{"formula": "Na2Ag2SeTe", "sg": "P-6m2", "xc": "r2SCAN0", "computed band gap Eg [eV]": 1.4}
{"formula": "ordered Ga0.5Al0.5BP2", "sg": "Pm, No. 6", "case": "-2.4% biaxial strain in the (100) plane", "xc": "MACE-MPA-0 (machine-learned potential)", "remark": "without LO-TO splitting", "maximum zone-center phonon frequency (no LO-TO splitting) [cm-1]": 555}